Ca6YMnB6O18 [P-1, #2] by r2SCAN+U -> Λ50 (r2SCAN+U phonon BTE, 300 K) 2.0 nm, relative weight of four-phonon processes in the scattering of heat-conducting phonons at 300 K (r2SCAN+U Boltzmann transport) 25.2 %
L11 CuPt by the bands' velocities (r2SCAN, with PBEsol's spin-orbit correction) -> intraband plasma energy at the r2SCAN level 6.47 eV